r²SCAN+D3(BJ) gives ordered Zr0.25Ti0.75Te3 (Cm) a formation energy per atom of -0.64 eV per atom.
DFT (r2SCAN) gives Ta2NbWCo8 (P3m1) an electronic density of states near the Fermi level (within about 0.4 eV) of 1.137 states/eV per atom, a spin polarisation of the electronic states near the Fermi level of -22.56 % and a largest local magnetic moment (spin contribution) of 1.801 μ_B.
DFT (PBEsol) predicts that a (11-20)-oriented V2SiN2S2 surface (P-6m2) (thickness t = 6.0 Å) (remark: doubtful: the gap is so narrow that the bands may be crossed or inverted) has a theoretical minimum vertical band gap of 0.056 eV.
DFT (r2SCAN) gives calcium monoaluminate (CaAl2O4) (P21/m) an effective mass of electrons of 1.35 m_e.